DFT results

Task: estimate the r2SCAN+rVV10 result for one NH3 molecule in amorphous GeSe2 (at one cell's lowest site, centred 3.22 Å from the nearest atom of the undisturbed glass, closest contact N to Ge 2.15 Å, at rest) (remark: a learned potential made the glass; bonds of the glass change).
Answer: Bader charge of the molecule 0.09 e, longest bond length in the molecule 1.029 Å, largest displacement of an atom of the glass 1.27 Å and strain energy of the glass 0.74 eV

Task: estimate the r2SCAN+rVV10 result for one H2O molecule in ZrSiO4 with an amorphous structure (at one cell's bottleneck, in a ring of 4 Zr, 2 Si and 6 O atoms, centred 2.03 Å from the nearest atom of the undisturbed glass, closest contact H to O 1.63 Å, at the transition state) (remark: a learned potential made the glass; for the intact gas, which may also react with the glass; a lower path may be missing).
Answer: Bader charge of the molecule -0.01 e, longest bond length in the molecule 0.978 Å, largest displacement of an atom of the glass 0.46 Å and strain energy of the glass 0.97 eV

Task: estimate the r2SCAN+rVV10 result for one triplet O2 molecule in Y2Si2O7 with an amorphous structure (most stable site in a single supercell, center 2.36 Å from the nearest unperturbed host atom, shortest guest–host distance d(O–Y) = 2.55 Å, static) (remark: a learned potential made the glass; the search can miss sites where the gas takes an electron or reacts).
Answer: Bader charge of the molecule -0.14 e, share of the free molecule's spin that stays on it 0.94, bond length in the molecule 1.227 Å, largest displacement of an atom of the glass 0.35 Å and strain energy of the glass 0.15 eV

Q: What does r2SCAN+rVV10 give for one triplet O2 molecule in Na2Si2O5 with an amorphous structure (at one cell's bottleneck, in a ring of 3 Na, 3 Si and 6 O atoms, centred 1.8 Å from the nearest atom of the undisturbed glass, closest contact O to Na 2.35 Å, at the transition state) (remark: a learned potential made the glass; bonds of the glass change; the search can miss sites where the gas takes an electron or reacts; one of the path's saddles is unconfirmed, so the barrier may be too low)?
A: The Bader charge of the molecule is -0.12 e, the share of the free molecule's spin that stays on it is 0.95, the bond length in the molecule is 1.231 Å, the largest displacement of an atom of the glass is 0.74 Å and the strain energy of the glass is 0.54 eV.

Task: estimate the r2SCAN+rVV10 result for one H2O molecule in OSG (SiCOH) with two methyl groups per three Si atoms (modeled as Si27C18O45H54) (at one cell's bottleneck, in a ring of 12 Si and 12 O atoms, centred 2.22 Å from the nearest atom of the undisturbed glass, closest contact H to H 1.95 Å, at the transition state) (remark: the glass is a bond-switching model; a lower path may be missing).
Answer: Bader charge of the molecule -0.03 e, longest bond length in the molecule 0.965 Å, largest displacement of an atom of the glass 0.51 Å and strain energy of the glass 0.32 eV